[LDA] GeSi7 in Pmm2: calculated smallest direct gap = 0.574 eV
[r²SCAN+rVV10] Tl2SrPbBr6 in R3: formation energy = -1.6 eV per atom
[r2SCAN] orthorhombic Zr2Co2Ag in Immm, +1.5% biaxial strain in (001), no Poisson relaxation: net magnetic moment = 0.2 μB per atom
[r²SCAN+D4] zinc-blende GaSb in F-43m, +3% biaxial strain in the (110) plane, other dimensions held: energy relative to the unstrained cell = 20.33 meV/atom, mean in-plane stress, positive in tension = 3.511 GPa
[HSE06+D3(BJ)] PO2 in Im-3: calculated band gap = 4.9 eV
[r2SCAN] hexagonal RbCd5 in P6/mmm: resistivity times mean free path, ρλ (along c) = 9.664 10⁻¹⁶ Ω m²
[HSE06] tetragonal CaPtCuSi2 in I-4m2 (remark: without LO-TO splitting): highest zone-center phonon frequency = 403 cm⁻¹
[r2SCAN] trigonal PbRu2O6 in P-31m, in the PbMn2O6 lattice (remark: without LO-TO splitting): highest zone-center phonon frequency = 652 cm⁻¹
[r2SCAN] Li5YO4 in C2/m (remark: doubtful): hole mass (harmonic mean over directions) = 1.320 m_e
[PBEsol] tetragonal Ti2MoRu in P4/mmm: elastic constant C13 = 134.3 GPa, elastic constant C33 = 343.1 GPa, elastic constant C44 = 75.21 GPa, Poisson's ratio (Hill average) = 0.326, longitudinal speed of sound in a polycrystal = 6.204 km/s, transverse speed of sound in a polycrystal = 3.153 km/s
[r2SCAN] tetragonal CaPtMnSi2 in I-4m2 (remark: without LO-TO splitting): highest zone-center phonon frequency = 375 cm⁻¹
[PBEsol] SrCaPCl in P3m1: static dielectric constant = 9